Simulation summary

crystal  space group  theory  remark  electron band mass [m_e]
monoclinic Mg2Bi2S4IBr  Cm  DFT (LDA)  -  0.34
PbCdSnS3  P3m1  DFT-PBEsol  doubtful: two programs disagree under PBEsol  0.26
LaLuCu2O4  P-3m1  mBEEF  -  0.82
tetragonal cesium indium fluoride Cs4InF5  I4  optB88-vdW  -  0.94
ScSn2TaO6  Amm2  DFT-PBEsol  -  0.36
rhombohedral Ga2Al3PAs4  R3m  TASK  -  0.35
rhombohedral BeCd4SSe4  R3m  hybrid DFT (HSE06)  -  0.14
tetragonal GaAl2P2As  I-4m2  DFT (r2SCAN)  doubtful  0.34
cubic perovskite YAlO3  -  DFT-PBEsol  -  0.45
monoclinic magnesium cadmium mercury telluride MgCdHgTe3  Cm  DFT (LDA)  -  0.06
cubic cesium sodium iridium oxide Cs2NaIrO6  Fm-3m  TASK  -  1.47
MgCd2ZnTe4  R3m  mBJ  -  0.18
monoclinic Rb2SnCl2Br4  C2/m  DFT (r2SCAN)  -  0.46
cubic Mg6GeO8  Fm-3m  BLYP+D3  -  0.37
triclinic TlInH2S2  P-1  DFT (LDA)  -  0.25
monoclinic GeSnTeSe  Cm  vdW-DF-cx  -  0.16
rhombohedral sodium lithium indium bromide Na2LiInBr6  R3  DFT (LDA)  -  0.55
InAl2P2Sb  Cm  hybrid DFT (HSE06)  -  0.19
MoCdInF6  P312  mBEEF  -  0.74
AgBSe2  I-42d  DFT (LDA)  -  0.21
rhombohedral cadmium zinc sulfide CdZn4S5  R3m  DFT (r2SCAN)  -  0.19
tetragonal Li2CaOTe  P4/mmm  MS-PBEl  -  0.34
Lu2CN2O2  P63/mmc  DFT (r2SCAN)  -  0.62
monoclinic RbCdClBr2  P2_1/m  TASK  -  0.65